Simulation summary

thermal ALD of iridium films on Ir(111) from [Ir(acac)3] with consecutive HI and H$_{2}$ exposures, doses: 10 Pa for 2 s then 100 Pa for 10 s then 100 Pa for 10 s, with 5 s purges, acac: acetylacetonate by a mean-field microkinetic model on RPBE//rev-vdW-DF2 (worse than guessing on published processes) (remark: this model missed its lab check; the model has no sink for the precursor's carbon, so any that stays limits growth; no growth of Ir; that may be false, as this functional puts deposition too far uphill) → net Ir growth per cycle at 100 °C 0.00 atoms/nm², net Ir growth per cycle at 200 °C 0.00 atoms/nm², net Ir growth per cycle at 300 °C 0.00 atoms/nm², net Ir growth per cycle at 400 °C 0.00 atoms/nm²
Ge(110), with one H on each top Ge atom, etch step (*Ge)(*GeH)2GeH + HF(g) + H2O(g) → (*Ge)(*GeH)GeHF + *GeH2 + H2O(g) (HF breaking the Ge-Ge chain bond, with H2O as the proton's relay), 1.36 nm² cell by transition-state theory on HSE06-D3(BJ)//r²SCAN+rVV10 with a ωB97M-V cluster correction (remark: r2SCAN+rVV10 missed its lab check on barriers; a lower path may exist) → log10 of the elementary-step rate constant in s⁻¹ from the adsorbed state at T = 25 °C -27.6, log10 of the elementary-step rate constant in s⁻¹ from the adsorbed state at T = 250 °C -11.4, log10 of the elementary-step rate constant in s⁻¹ from the adsorbed state at T = 600 °C -2.8
the reaction MoF* + H* → Mo* + HF* on Mo/N-terminated β-Mo2N(001) by harmonic transition-state theory on rev-vdW-DF2 (remark: this method missed its lab check on barriers; the saddle is only one stage's, and another may be higher; DFT didn't follow the whole path) → log10 of the site-normalized forward rate constant in s⁻¹ at unit coverages, 200 °C -12.6, log10 of the site-normalized forward rate constant in s⁻¹ at unit coverages, 300 °C -8.0, log10 of the site-normalized forward rate constant in s⁻¹ at unit coverages, 400 °C -4.8, log10 k$_{b}$ (s⁻¹ per site, unit coverages) at 300 °C 11.0
α-cristobalite SiO2(101) with 4.9 single silanols per nm², reaction O-BCl2* + NH3 → O-BCl(NH2)* + HCl (co-reactant's ligand exchange; following O-H* + BCl3 → O-BCl2* + HCl; the grafted B is bonded to one O of the surface), 1.63 nm² cell by r²SCAN+rVV10 (remark: other bonds change too) → ZPE correction to the reaction energy, separated reactants → separated products -0.03 eV
the reaction Al(C2H5)Cl2* → Al(C2H5)Cl* + Cl* on Al/Sc-terminated Al3Sc(111) by r²SCAN+rVV10//rev-vdW-DF2 (remark: the same calculation in rev-vdW-DF2 missed its lab check) → transition-state energy relative to the adsorbed reactant 0.10 eV, E$_{a}$,app (from the gas-phase reactant) -1.77 eV
clean RuAl(110) surface, surface Ru atom (bonded to H, 6 Al and 4 Ru, and to Si of the adsorbate; 0.2 Å above the adsorbate-free surface's top heavy atom) beside intact adsorbed SiH3, coverage 1.00 per nm² by r²SCAN ΔSCF on r²SCAN+rVV10 geometries (remark: its lab check passed, but had no case like this; partly dissociated, with a bond stretched by over 18%; its calibration, in a metal, may not carry over; at best metastable, as a reacted form is lower) → Ru 3d5/2 core-level binding energy (CLBE, Fermi-level reference, aligned to one measured peak) 278.97 eV
bare W(110) slab, reaction HfCp(NMe2)3 → C11H22HfN3* + H* (by C-H scission; HfCp(NMe2)3 = (cyclopentadienyl)tris(dimethylamido)hafnium) at a full inhibitor layer of butanal (bound by butanal → C4H7O* + ½ H2; 4.0 per nm²), 1.48 nm² cell, gas at 10 Pa by transition-state theory on r²SCAN+rVV10 (remark: not checked against measurements; a product has no bond to the surface, and might desorb; assumes that the H is carried off; with estimated vibrations) → log10 of the net rate per site in s⁻¹ at 150 °C, ignoring competing reactions -21.1, log10 of the net rate per site in s⁻¹ at 250 °C, ignoring competing reactions -18.5, log10 of the net rate per site in s⁻¹ at 350 °C, ignoring competing reactions -16.6
gaseous MoO2Cl2(OMe2), name: dichloro(dimethyl ether)dioxomolybdenum by binary-encounter-Bethe (BEB) theory on Hartree-Fock orbitals with an ωB97M-V threshold (remark: not checked against measurements; Hartree-Fock's electronic state may differ from DFT's) → total electron ionization cross section at 12 eV 0.107 Å², total electron ionization cross section at 15 eV 1.14 Å², total electron ionization cross section at 20 eV 4.78 Å², total electron ionization cross section at 30 eV 10.8 Å², total electron ionization cross section at 50 eV 16.5 Å², total electron ionization cross section at 70 eV 18.2 Å²
Al(111) with 3.6 Cl per nm² on its terrace, etch step *AlCl + *Cl → AlCl2(g) (the Al is an adatom, and takes Cl from the terrace), 1.10 nm² cell by RPBE//r²SCAN+rVV10 (remark: not checked against measurements; other bonds change too; the open-shell product is less sure) → E$_{des}$ of the gaseous product 1.44 eV
cubic TiN in Fm$\bar{3}$m, #225, (201) face, unreconstructed, vicinal to (100) by LDA on rescaled PBEsol geometries (remark: not checked against measurements) → E$_{surf}$ 2.55 J m-2
glassy InGaZnO$_{4}$, Zn atom (neighbours O at 1.87, 1.90, 1.96 and 2.32 Å; nearest metal Ga at 3.08 Å; 3.24 Å from the defect) at an O vacancy holding one H (charge 0; as H on metal; the missing O was bonded to 1 In, 1 Ga and 1 Zn; nearest metals Ga at 1.8 Å, Zn at 2.1 Å, In at 2.5 Å, Zn at 2.7 Å and Zn at 3.2 Å) by DFT-r2SCAN (remark: not checked against measurements; a learned potential made the glass; it may ionize in a larger cell; the isotropic part lacks core polarization; this form is never the stable one in HSE06) → isotropic part of the ⁶⁷Zn hyperfine interaction 27.9 MHz, ⁶⁷Zn hyperfine principal value (smallest in magnitude) 26.6 MHz, principal ⁶⁷Zn hyperfine coupling constant of intermediate magnitude 27.3 MHz, principal ⁶⁷Zn hyperfine coupling constant of largest magnitude 29.8 MHz
aqueous equilibrium [Ge(C4H4O6)(OH)3(H2O)]⁻ ⇌ [Ge(C4H3O6)(OH)3]²⁻ + H2O + H⁺, ligand, in any protonation state: L-tartrate by r²SCAN-D4/SMD//B3LYP-D4 with 12 explicit outer waters (remark: the same calculation in ωB97M-V/SMD missed its lab check; the method's mean absolute error on like measurements is 2.6 log units) → dissociation constant (pKa, 25 °C) 6.1